DFT results

| Formula | Case | Theory | Remark | Equilibrium charge state for EF = E_VBM of 4H-SiC [e] | Equilibrium charge state at EF = EC in 4H-SiC [e] |
|---|---|---|---|---|---|
| V_O near the nitrided SiO2/polar-face 4H-SiC interface | nitrided SiO2/4H-SiC(000-1) interface 2 (C face), 4.3 Å into the a-SiO2, site coordinated by 2 Si | HISS | one site in one model; shallow levels aren't counted | 2 | 0.00 |